* a free-standing (010) film of 6 cation layers cut from polar orthorhombic (Pca21) ZrO2, polar axis c, at +3% biaxial strain, bare: r2SCAN+rVV10 (remark: not checked against measurements; it may have no barrier to the lower form; only metastable) surface stress σs parallel to the 5.24 Å side of the cell (+ tensile, − compressive) -2.53 N/m, surface stress σs perpendicular to the 5.24 Å cell vector (negative if compressive) 1.66 N/m, magnitude of the surface shear stress along the 5.24 Å cell edge 0.01 N/m